Calculated properties

Ge₂TeSe (R3m) by r²SCAN+rVV10 -> formation energy per atom -0.10 eV atom⁻¹